Within r²SCAN ΔSCF on r²SCAN+rVV10 geometries, an F atom (bonded to Si of the surface) of reacted F2 (split into CH3F (with CH3 from the slab, with no bond to the surface) and F (on Si)) on CH3–Si(111) with 100% coverage of the atop sites (adsorbed at an areal density of 0.87/nm²) (remark: not checked against measurements; other products may be lower) is found to have a F 1s binding energy shift relative to F bonded to F in gas-phase F2 of -7.27 eV, an initial-state contribution to the F 1s core-level shift relative to F bonded to F in gas-phase F2 of -3.87 eV and a final-state relaxation contribution to the F 1s chemical shift referenced to F bonded to F in the free F2 molecule of -3.40 eV.